Within an estimate of Ce³⁺'s light (r2SCAN+U ΔSCF and a learned potential's force constants), Al2Sr2SiO7 (P21, no. 4) is found to have an estimated ΔE_Stokes(Ce³⁺) of 0.21 eV and a predicted full width at half maximum of each of the two Ce³⁺ emission sub-bands at 300 K of 191 meV.
Within DFT (r2SCAN), rhodium dissolved at low concentration in V5SiC2 (I4/mcm, no. 140) is found to have an enthalpy of solution of Rh of 0.86 eV, a Rh solution enthalpy at saturation of 1.74 eV and a change in supercell volume due to one Rh atom of 4.0 Å3.
Zn2Pd2La (I4/mmm, no. 139) was studied in DFT (r2SCAN), where its elastic shear modulus equals 14 GPa and its Young modulus equals 39 GPa.
Within DFT (r2SCAN), AlMnSi (I4mm, no. 107) is found to have a mean atomic volume of 12 Å^3/atom.